{"compound": "Ge1 O6 Zr2", "space_group": "Cm", "method": "DFT-HSE06", "calculated band gap [eV]": 4.3}
{"compound": "TiO₂-B", "system": "uniaxial ε_[010] = +1%, ε⊥ = 0", "method": "GFN1-xTB (tight binding)", "E_strain [meV atom⁻¹]": 0.771, "uniaxial tensile stress (negative in compression) [GPa]": 2.290}
{"compound": "N2 Zr3", "space_group": "R3̄m", "method": "DFT-HSE06", "mean atomic volume [Å3/atom]": 14}
{"compound": "CrSi2-type TaGe₂", "system": "at 15 GPa", "method": "DFT-PBEsol", "wavenumber of the lowest-lying optical phonon at the Brillouin zone centre (negative if imaginary) [cm-1]": 78.13}
{"compound": "Ca2 Cu1 O3", "space_group": "Immm", "method": "PBEsol+SOC", "electronic density of states near the Fermi level (within about 0.4 eV) [states/eV per atom]": 0.138}
{"compound": "MoPd3", "space_group": "R-3m", "system": "+6.75% shear strain between [1-100] and [11-20]", "method": "DFT-HSE06", "calculated band gap [eV]": 0.0}
{"compound": "As2 Be2 Li1 Na1", "space_group": "P3̄m1", "method": "B3PW91", "calculated band gap [eV]": 2.5}
{"compound": "Br2 K1 Li4 N1", "space_group": "R3̄m", "method": "MACE-MPA-0 (machine-learned potential)", "mean atomic volume [Å3/atom]": 18}